Q: What does PBEsol on HSE06 geometries give for a Pd-on-Al substitution (Pd_{Al}) in aluminum nitride (charge 0, spin 3/2, about C3v symmetry, nucleus: Al with 4 N at 1.87 to 1.90 Å, 3.11 Å from the atom with the most spin, mean of 3 alike) (remark: the isotropic part lacks core polarization)?
A: The isotropic ²⁷Al hyperfine coupling a is 0.26 MHz and the axial ²⁷Al hyperfine coupling b (A∥ = a + 2b) is 0.50 MHz.

Task: estimate the r2SCAN on HSE06 geometries result for the Hf–Ca complex (Hf_{Al}–Ca_{Al}) in alpha-aluminum oxide [R-3c] (charge -1, spin 1/2, about C3 symmetry, nucleus: Al with 6 O at 1.84 to 2.01 Å, 3.52 Å from the atom with the most spin, mean of 3 alike) (remark: the isotropic part lacks core polarization).
Answer: isotropic ²⁷Al hyperfine coupling a 1.85 MHz and axial ²⁷Al hyperfine coupling b (A∥ = a + 2b) 0.56 MHz